DFT results

Compound  Symmetry  Method  Result
HfZrSe4  Pmc21  r²SCAN+rVV10  energy barrier for interlayer sliding 1.15 meV/Å^2; interlayer sliding barrier (at the harder gap if there are two) 1.15 meV/Å^2
Co4Mn9O26  C2/c  r²SCAN+U+rVV10  energy barrier for interlayer sliding 0.20 meV/Å^2; interlayer sliding barrier (at the harder gap if there are two) 0.20 meV/Å^2
Ta2Se  P4/nmm  r²SCAN+rVV10  energy barrier for interlayer sliding 7.87 meV/Å^2; interlayer sliding barrier (at the harder gap if there are two) 7.87 meV/Å^2
TiS5  Cmcm  r²SCAN+rVV10  energy barrier for interlayer sliding 3.73 meV/Å^2; interlayer sliding barrier (at the harder gap if there are two) 3.73 meV/Å^2
Sc2Al2Te5  P63/mmc  r²SCAN+D4  energy barrier for interlayer sliding 1.93 meV/Å^2; interlayer sliding barrier (at the harder gap if there are two) 1.93 meV/Å^2
Ba2N  R3m  r²SCAN+rVV10  energy barrier for interlayer sliding 0.11 meV/Å^2; interlayer sliding barrier (at the harder gap if there are two) 0.11 meV/Å^2
LuCl2  P63/mmc  r²SCAN+D4  energy barrier for interlayer sliding 0.73 meV/Å^2; interlayer sliding barrier (at the harder gap if there are two) 0.73 meV/Å^2
BiInS  C2/m  optB86b-vdW  energy barrier for interlayer sliding 2.85 meV/Å^2; interlayer sliding barrier (at the harder gap if there are two) 2.85 meV/Å^2
BaSrIr  P21/m  vdW-DF-cx  energy barrier for interlayer sliding 1.87 meV/Å^2; interlayer sliding barrier (at the harder gap if there are two) 1.87 meV/Å^2
hafnium(IV) telluride  P-3c1  optB86b-vdW  energy barrier for interlayer sliding 0.41 meV/Å^2; interlayer sliding barrier (at the harder gap if there are two) 0.41 meV/Å^2
Ru2Si2O9  Cm  r²SCAN+rVV10  energy barrier for interlayer sliding 5.05 meV/Å^2
MoS2  P-62c  rev-vdW-DF2  energy barrier for interlayer sliding 0.17 meV/Å^2; interlayer sliding barrier (at the harder gap if there are two) 0.17 meV/Å^2